Calculated properties

α-cristobalite-type SiO₂(101) with 4.9 CH₃/nm² attached to surface silicon atoms, surface Si atom (bonded to 3 O, and to F of the adsorbate; 2.3 Å below the adsorbate-free surface's top heavy atom) beside reacted WF6 (split into CH3F5W (with CH3 from the slab, with no bond to the surface) and F (on Si)), coverage 0.61 per nm² / r2SCAN on r2SCAN+rVV10 geometries (remark: other products may be lower) / atoms-in-molecules (AIM) charge on Si in the ground state 3.24 e / Q_Bader of Si (final state, incl. core-hole charge) 3.54 e
Si(100)-(2×1), with one F on each dimer atom, surface Si atom (bonded to F and 2 Si, and to O of the adsorbate; 1.4 Å below the adsorbate-free surface's top heavy atom) beside reacted CoCp(CO)2 (inserted into a surface Si-Si bond), coverage 0.85 per nm² / r2SCAN on r2SCAN+rVV10 geometries (remark: other products may be lower) / atoms-in-molecules (AIM) charge on Si in the ground state 1.53 e / Q_Bader of Si (final state, incl. core-hole charge) 0.88 e
a-Si₃N₄ with 4.3 NH₂/nm² and 4.3 NH/nm², surface Si atom (bonded to 3 N, and to N of the adsorbate; 1.4 Å below the adsorbate-free surface's top heavy atom) beside intact adsorbed BuNH2, coverage 0.86 per nm² / r2SCAN on r2SCAN+rVV10 geometries (remark: one small patch, and a learned potential made the glass; the surface is metastable, as it has a lower form; a bond of the surface opens) / atoms-in-molecules (AIM) charge on Si in the ground state 3.07 e / Q_Bader of Si (final state, incl. core-hole charge) 3.01 e